DFT-PBEsol predicts that La4SeS3F4 (Fmm2) has a directionally averaged hole effective mass (harmonic mean) of 0.542 m0, a modulus of rigidity (Hill average) of 42.94 GPa, an E_Hill of 111.7 GPa, a frequency of the highest optical mode at Γ in the computed cell of 366.6 cm-1, a mixing enthalpy with respect to P-6m2 LaSF and P-6m2 LaSeF of 4.823 meV per atom and a Hill-averaged Poisson ratio of 0.301.
DFT-r2SCAN gives Be6Te5O (P31m) a directionally averaged hole effective mass (harmonic mean) of 0.362 m0, a modulus of rigidity (Hill average) of 48.16 GPa, an E_Hill of 117.8 GPa, a frequency of the highest optical mode at Γ in the computed cell of 603.9 cm-1, a mixing enthalpy with respect to P63mc BeO and P63mc BeTe of 212.3 meV per atom and a Hill-averaged Poisson ratio of 0.223.
DFT (LDA) gives K₂InBiI₄Br₂ (P1, triclinic) a directionally averaged hole effective mass (harmonic mean) of 0.165 m0 and a mixing enthalpy with respect to R3 K₂InBiBr₆ and R3 K₂InBiI₆ of 2.965 meV per atom.
DFT-r2SCAN predicts that InGaAl3N5 (R3m) has a directionally averaged hole effective mass (harmonic mean) of 0.739 m0.
HSEsol gives Pb₃WO₆ (C2/m, monoclinic) a directionally averaged hole effective mass (harmonic mean) of 0.538 m0, a modulus of rigidity (Hill average) of 28.78 GPa, an E_Hill of 77.56 GPa, a frequency of the highest optical mode at Γ in the computed cell of 817.9 cm-1, a Hill-averaged Poisson ratio of 0.347 and a vL (polycrystal) of 3.524 km s⁻¹.
DFT-r2SCAN gives ordered In₀.₈Al₀.₂N (Imm2, orthorhombic) (remark: doubtful) a directionally averaged hole effective mass (harmonic mean) of 0.828 m0.
TM gives LiInS₂ (lithium thioindate) (R-3m, rhombohedral) (remark: doubtful) a directionally averaged hole effective mass (harmonic mean) of 0.719 m0.
DFT-PBEsol predicts that ScBiAl₂O₆ (R3, rhombohedral) has a directionally averaged hole effective mass (harmonic mean) of 1.534 m0, a modulus of rigidity (Hill average) of 96.18 GPa, an E_Hill of 242.5 GPa, a frequency of the highest optical mode at Γ in the computed cell of 716.1 cm-1, a mixing enthalpy with respect to R3c BiAlO₃ and R3c ScAlO₃ of 38.46 meV per atom and a Hill-averaged Poisson ratio of 0.261.